Calculated properties

Calculations on Ta5Ni4Os3 in P4/mmm with r2SCAN yield a calculated density of 16.46 g/cm3, an atomisation energy per atom of 7.23 eV per atom and a N(E_F) of 0.54 per eV per atom. Calculations on NaGeReO₆ in #149 with r2SCAN yield a calculated density of 5.62 g/cm3, a signed distance to the hull of all other phases (positive above) of 194 meV per atom and an atomisation energy per atom of 5.02 eV per atom.